crystal & system & functional & remark & result \\
\hline
bare Rh(111) & F atom (bonded to Mo, and to Rh of the surface; one of 4 alike) of intact adsorbed MoF6, coverage 1.01 per nm² & RPBE ΔSCF on r2SCAN+rVV10 geometries & its lab check passed, but had no case like this & fluorine 1s electron binding energy below the Fermi level after calibration against a single experimental peak 683.08 eV \\
gas-phase reaction Mg(SiMe3)Cl → MgCl + SiMe3 & - & CCSD(T)//PBE0-D3(BJ) & not checked against measurements & DH_298 (bond dissociation enthalpy) 239.7 kJ mol⁻¹ \\